Computed values

Crystal  Space group  Case  Method  Remark  Result
β-Ga₂O₃  -  pair made of a Hf-on-Ga substitution and a Mg-on-Ga substitution, charge 0, on the Ga site with 6 O at 1.94 to 2.07 Å, atom: Mg with 6 O at 1.99 to 2.19 Å, part of the defect  HSE06 ΔSCF on r²SCAN geometries  such values missed their lab check, which had only other elements; the frozen core may make Mg's shifts 10 to 20% too large  Mg 2p core-level binding energy shift relative to substitutional Mg on the Ga site in charge state -1 0.55 eV
h-BN  P6₃/mmc  pair made of a Mg-on-B substitution and a N-on-B antisite defect, at the measured lattice, charge -1, atom: Mg with 4 N at 1.89 to 2.24 Å, part of the defect  HSE06 ΔSCF on r²SCAN geometries  such values missed their lab check, which had only other elements; the frozen core may make Mg's shifts 10 to 20% too large  Mg 2p core-level binding energy shift relative to substitutional Mg on the B site in charge state -1 0.28 eV
MgO  Fm3̄m  pair made of a Ga-on-Mg substitution and a missing O atom, charge -1, atom: Mg with 5 O at 2.10 to 2.14 Å, 2.1 Å from the defect  r²SCAN ΔSCF  such values missed their lab check, which had only other elements; the frozen core may make Mg's shifts 10 to 20% too large; less sure, as charge may have moved towards the hole  change in magnesium 2p binding energy from its perfect-crystal value -1.23 eV; screening contribution to the Mg 2p binding-energy shift with respect to the pristine crystal -0.71 eV
C  Fd-3m  Mg on C's site next to N on C's site, charge -1, atom: Mg with 1 N at 1.81 Å and 13 C at 1.83 to 2.58 Å, part of the defect  PBEsol ΔSCF on r²SCAN geometries  such values missed their lab check, which had only other elements; one k-point can split like atoms by about 0.3 eV; the frozen core may make Mg's shifts 10 to 20% too large  Mg 2p core-level binding energy shift relative to substitutional Mg on the C site in charge state -2 1.56 eV